Simulation summary

- HfO2 + 6.25 at.% Gd (cation basis), orthorhombic Pbca, antipolar, with 1.56% of O sites empty to balance the dopant charge, in-plane lattice fixed to the polar phase's (111) plane at +2% biaxial strain, most stable orientation of this phase, one Hf30Gd2O63 special quasirandom structure: r²SCAN+rVV10 (remark: not checked against measurements) energy relative to the polar Pca21 film -11.6 meV per formula unit
- noncentrosymmetric orthorhombic Pca2₁ polymorph of ZrO2, -2% biaxial strain relative to the polar phase's (011) plane, lowest-energy orientation for this phase: HSE06 on r²SCAN+rVV10 geometries (remark: not checked against measurements) energy relative to the polar Pca21 film 0.0 meV per formula unit
- polar orthorhombic Hf0.5Zr0.5O2 (space group 29) with cation-site La at 12.5% and compensating O vacancies on 3.12% of the O sublattice, in-plane lattice fixed to the polar phase's (001) plane at +2% biaxial strain, most stable orientation of this phase, one Hf14Zr14La4O62 special quasirandom structure: HSE06 on r²SCAN+rVV10 geometries (remark: not checked against measurements; the polar phase is strongly distorted; the best-oriented polar phase is strongly distorted) energy relative to the polar Pca21 film -10.1 meV per formula unit
- Hf0.5Zr0.5O2 in the tetragonal P42/nmc structure with Sc replacing 12.5% of the cations, charge-balanced by vacancies on 3.12% of the O sites, in-plane lattice fixed to the polar phase's (111) plane at -2% biaxial strain, most stable orientation of this phase, one Hf14Zr14Sc4O62 special quasirandom structure: HSE06 on r²SCAN+rVV10 geometries (remark: the same calculation in r2SCAN+rVV10 missed its lab check; the polar phase is strongly distorted) energy relative to the polar Pca21 film -5.1 meV per formula unit